Calculated properties

At the r2SCAN+rVV10 level, CeKSSe (R3m, #160) shows a field gradient Vzz (K) of -1.22 ×10²¹ V/m², a field gradient's asymmetry (K) of 0.00, a quadrupole coupling size (K) of 1.78 MHz, a highest NQR line (K) of 0.889 MHz, a field gradient Vzz (Se) of 0.88 ×10²¹ V/m² and a field gradient's asymmetry (Se) of 0.00.
At the DFT-r2SCAN level, InRh2U2 (P4/mbm, #127) shows a nearest neighbours (U–Rh) of 2.77 Å and a nearest neighbours (Rh–In) of 2.95 Å.